* Nb2S2SeTe (P3m1, no. 156), P3m1 atomic arrangement with 27% mixed pairs: optB86b-vdW (remark: doubtful: it includes the strain energy of another functional's geometry) relative energy taking the P3m1 atomic ordering with 23% unlike-species pairs as zero -4.444 meV atom⁻¹